Calculated properties

Crystal  Space group  Case  Functional  Conduction band minimum below the vacuum level [eV]
antifluorite Rb2Se  Fm-3m  (110) surface, 5.7 Å film  r2SCAN  1.20